[r2SCAN] Hf4Ru3Rh (I4/mmm): total DOS at the Fermi energy calculated with SOC = 0.48 per eV per atom, cohesive energy with SOC = 6.82 eV per atom
[r2SCAN] YCu6Au6 (Immm): ratio of absorption cross-section to particle volume for a small sphere suspended in water at wavelengths of 400 to 700 nm = 22 μm²/μm³, ratio of absorption cross-section to particle volume for a small sphere suspended in water at wavelengths of 700 to 1350 nm = 2.8 μm²/μm³
[r2SCAN] PuTcF7 (P21): electron DOS mass mde = 5.3 m_0, NC (300 K) = 3e+20 cm⁻³, energy separation to the next conduction band of the same spin = 0.00 eV, separation between the spin-up and spin-down conduction band minima = 1.36 eV, density of states effective mass of holes = 20 m_0, 300 K effective density of valence-band states NV = 2.3e+21 cm⁻³
[r2SCAN] Hf2MnPd9 (P4/mmm): shear modulus G = 78.1 GPa, Young's modulus of elasticity = 204 GPa, Poisson ratio = 0.31, density = 12.2 g/cm3, bulk modulus −V(∂P/∂V) = 179 GPa, universal anisotropy index A^U = 0.60
[r2SCAN+rVV10 shifted to the HSE06 gap] C2H8NO3P (P212121): index of refraction along a at a wavelength of 589 nm = 1.58, nb(589 nm) = 1.56, refractive index along the c axis at 589 nm = 1.58
[HSE06] LiCaP3O9 (P-1): theoretical band gap = 7.74 eV
[r2SCAN+U+rVV10] Tl3InCr2Cl9 (P-3m1): nearest-neighbour Cr–Cl distance = 2.46 Å, nearest-neighbour In–Cl distance = 2.61 Å, nearest-neighbour Tl–Cl distance = 3.45 Å
[r2SCAN+rVV10] RbI2Br (Pnma): magnitude of CQ(Br) = 227 MHz, max. NQR freq. (Br) = 114 MHz